Computed values

Crystal, Symmetry, Functional, Remark, net magnetization [μB/atom]
Hf3Mn3BAs2, P-62m, r2SCAN, -, 0.9
Cu₃Sm₂Sn₆, #107, r2SCAN, 4f moments left out, 0.0